{"compound": "rhombohedral Sr3Rh2Zn", "space_group": "R-3c", "method": "r²SCAN", "imaginary dielectric function ε2 (interband only) at 0.5 eV": 38, "imaginary dielectric function ε2 (interband only) at 0.75 eV": 13, "imaginary dielectric function ε2 (interband only) at 1 eV": 14, "imaginary dielectric function ε2 (interband only) at 1.25 eV": 13, "imaginary dielectric function ε2 (interband only) at 1.5 eV": 13, "imaginary dielectric function ε2 (interband only) at 2 eV": 11}
{"compound": "monoclinic Pd2Pt3In2", "space_group": "C2/m", "method": "r²SCAN", "plasma frequency [eV]": 5.15, "rms Fermi velocity ⟨v_F²⟩^(1/2) [×10⁵ m/s]": 5.78, "ρ0 × λ [×10⁻¹⁶ Ω m²]": 11.7, "ħω_p,min [eV]": 4.37, "largest principal plasma frequency [eV]": 5.74, "best-axis ρλ [×10⁻¹⁶ Ω m²]": 9.57}